Simulation summary

1. RuCu4Al10 (I4/mmm), Ge substituting for Al (site 1 of 3), 1 in 20: r²SCAN+SOC (remark: doubtful: it includes the strain energy of another functional's geometry) substitutional energy 0.40 eV
2. Al4La (Immm, orthorhombic), lanthanum-site hafnium, sublattice concentration 1/5: r²SCAN N(E) within ~0.4 eV of EF 0.479 states/eV per atom